Pd1 Pt1 Si4 (space group Fdd2, orthorhombic)
functional: GAM
remark: doubtful: it relaxed to a cell whose proportions differ from the given one's by over 8%
formation energy per atom: -0.12 eV/atom

Cd4Sn4SeS5Te2 (space group I4mm)
functional: DFT-PBEsol
formation energy per atom: -0.39 eV/atom